Calculated properties

At the LAK on r²SCAN geometries level, an O atom (bonded to 2 In and 1 Zn; 2.96 Å from the defect) at an O vacancy (charge +2; the missing O was bonded to 2 In and 1 Ga; nearest metals Ga at 2.0 Å, In at 2.4 Å, Zn at 2.8 Å, Ga at 2.8 Å and In at 2.8 Å) in low-density amorphous InGaZnO₄ (4.75 g/cm³) (remark: such values missed their lab check; a learned potential made the glass; includes a lasting rearrangement of the glass) shows an oxygen-17 quadrupolar coupling C_Q of 4.24 MHz.
According to GGA-PBEsol, the band of the Si-O stretch of OH bonded to Hf and Si (mixed with the motion of the slab's own bonds; one mode per cell) at the reacting site before the step O-H* + (O)2HfCl2* → (O)3HfCl* + HCl (earlier: HfCl4 binds at O-H and loses Cl as HCl, then the grafted group loses Cl as HCl to another O-H) on amorphous SiO2 with 4.1 OH per nm² (1.5 nm² cell) (remark: such values missed their lab check in r2SCAN+rVV10; one small patch, and a learned potential made the glass) has a harmonic vibrational frequency of 794 cm-1.